DFT results

Task: estimate the PET-OMat-S+D3(BJ) (machine-learned potential) result for Y2Cl2I3Br [P1].
Answer: formation energy per atom -2.10 eV/atom

Q: What does DFT (r2SCAN) give for Er2In2S [R-3m]?
A: The formation energy per atom is -0.95 eV/atom.

Q: What does PET-MAD-S 1.6 (machine-learned potential) give for FrGe2F5 [I4/mmm]?
A: The formation energy per atom is -2.27 eV/atom.

Q: What does PBEsol+SOC give for AlAs3In3Sb [R3m] (remark: doubtful: it includes the strain energy of another functional's geometry)?
A: The formation energy per atom is -0.16 eV/atom.